DFT results

At the HSE06 hybrid DFT level, TeSeO4 in Cc shows a theoretical energy gap of 4.18 eV.